Calculated properties

formula & space group & functional & remark & ΔE$_{mix}$ vs. Fd$\bar{3}$m ZnAl$_2$O$_4$ and Fd$\bar{3}$m ZnIn$_2$O$_4$ [meV atom⁻¹] \\
\hline
ZnAlInO4 & Imma & HSE06 & doubtful: it includes the strain energy of another functional's geometry & 70.10 \\